Simulation summary

MACE-MPA-0 (machine-learned potential) predicts that FePtCo₂Mn₈ (space group Pm, monoclinic) has an E_f of -0.02 eV per atom.
DFT-HSE06 gives ScAlTe2 (space group P-3m1) (4 + 4 superlattice) a theoretical E_gap of 0.00 eV.
r²SCAN-L predicts that NbTiWCo (space group P4mm, tetragonal) has a theoretical E_gap of 0.00 eV.
DFT-HSE06 predicts that Hf2Pd2Ni2ZnGa (space group P-4m2) (1 + 1 superlattice) has a mean density of states in a window of roughly ±0.4 eV centred on E_F of 0.415 states/eV per atom.
PBEsol+DMFT gives Heusler FeCo₂Ge a maximum PM-phase persistent d-shell moment of 2.572 μ_B and a largest instantaneous d-electron local moment of 2.760 μ_B.
PBEsol+DMFT predicts that ordered CoTe₀.₅Se₀.₅S (space group P2₁, monoclinic) (2 + 2 superlattice) has a theoretical E_gap of 0.00 eV.
DFT-r2SCAN gives MnPt₄Ni₃ (space group I4/mmm, tetragonal) a mean density of states in a window of roughly ±0.4 eV centred on E_F of 0.860 states/eV per atom, an electron spin polarization in an energy window around E_F of -38.99 % and a largest atomic spin magnetic moment of 3.828 μ_B.
DFT-HSE06 gives CoPdMnNi (space group R3m) (1 + 1 superlattice) (remark: doubtful: it relaxed to a cell whose proportions differ from the given one's by over 8%) a net magnetic moment μ of 1.88 μB/atom.